DFT results

Formula	Symmetry	Case	Theory	Cell volume per atom [A^3/atom]
PdPTe	Cm	ε_[100] = +2%, uniaxial	LDA	19.3
HfZr3AlN3	P-6m2	-	optB88-vdW	14.3